Simulation summary

- ordered Hf0.5Zr0.5Se0.5S0.5Te, isolated sheet: PET-MAD-S 1.6 (machine-learned potential) energy of mixing from HfZrSe2Te2 and HfZrS2Te2 as such sheets 1.349 meV/atom